With r²SCAN molecular dynamics, we obtain for one impact of a neutral 25 eV Ar atom on bare Si(111), with adatoms and rest atoms (2×2) (along the normal, straight-in line passing 1.28 Å from Si (z = −1.3 Å) and 1.35 Å from Si (z = −1.8 Å), z from the top, slab at 0 K, depth convention positive below the host's highest atom) (remark: one trajectory, not a mean) a distance from the impinging particle to its closest neighbor after 34.5 fs of simulation time of 1.85 Å, a distance from the impinging particle to its closest neighbor after 45 fs of simulation time of 2.14 Å, a distance from the impinging particle to its closest neighbor after 87.2 fs of simulation time of 2.20 Å, a distance from the impinging particle to its closest neighbor after 165.2 fs of simulation time of 3.27 Å, a distance from the impinging particle to its closest neighbor after 237.2 fs of simulation time of 3.02 Å and a distance from the impinging particle to its closest neighbor after 288.2 fs of simulation time of 4.01 Å.
Calculations on gaseous HBr (name: hydrogen bromide) with G0W0@ωB97X-D3(BJ)//ωB97X-D3(BJ) yield an ionisation energy of occupied level 1, counted from the highest, degenerate levels grouped of 11.6 eV and an ionisation energy of occupied level 2, counted from the highest, degenerate levels grouped of 15.6 eV.
Calculations on the etch step (*C)3CH + H(g) → (*C)2CH2 + *C• (H• breaking the C-C back bond) on H-terminated diamond(111) with a single H on every uppermost C atom (0.88 nm² slab model) with HSE06-D3(BJ)//r²SCAN+rVV10 with a CCSD(T) cluster correction (remark: this method missed its lab check on barriers; a lower path may exist; semilocal DFT tends to lower or remove radicals' barriers) yield a forward barrier from the adsorbed state of 2.32 eV, an E_TS (relative to separated reactants) of 2.36 eV, an E_a (reverse) of 0.64 eV and a largest energy rise from any state to a later one on the reaction profile (overall barrier) of 2.36 eV.
Calculations on C at the N position complexed with O at the N position in h-BN (at the measured lattice, charge +1, spin 1/2, about Cs symmetry, nucleus: C with 3 B at 1.49 to 1.52 Å, part of the defect and with the most spin) with hybrid DFT (HSE06) yield a principal ¹³C hyperfine coupling constant of smallest magnitude of -24.6 MHz, a ¹³C hyperfine principal value A_2 (intermediate in magnitude) of -24.7 MHz, a largest-magnitude principal component of the carbon-13 HFC tensor of 137 MHz and a core-polarization correction to the ¹³C Fermi-contact hyperfine coupling of -60.0 MHz.